[PBEsol] NbO₆PbSrZr [P2/m]: mean distance from Sr to its 8 nearest neighbours = 2.733 Å, mean distance from Pb to its 8 nearest neighbours = 2.743 Å